First-principles data

At the transition-state theory on rev-vdW-DF2//r²SCAN+rVV10 level, the reaction HfCl4 → HfCl3* + Cl* at a full inhibitor layer of 1,3-dimethylimidazol-2-ylidene (bound by IMe + H* → C5H9N2*; 0.8 per nm²) on a-HfO₂ (6.7 OH/nm²) (10 Pa gas pressure, 1.19 nm² cell) (remark: not checked against measurements; from a constrained structure, not a true saddle; in the adsorbed product the ligand only bridges to the surface; no saddle was found; one patch of a glass that a learned potential made; the product can fall back, so it assumes a further step that takes 1 s; with estimated vibrations) shows a log10 of the net rate per site in s⁻¹, ignoring competing reactions (150 °C) of -4.1, a log10 of the net rate per site in s⁻¹, ignoring competing reactions (250 °C) of -3.2 and a log10 of the net rate per site in s⁻¹, ignoring competing reactions (350 °C) of -2.5.